DFT results

GGA-PBEsol gives the (100) surface of SiGe in Pmma (9.8 Å film, hydrogen-capped) a distance between the film's outermost nuclei other than H of 7.863 Å and a shortest distance between two atoms other than H of 2.346 Å.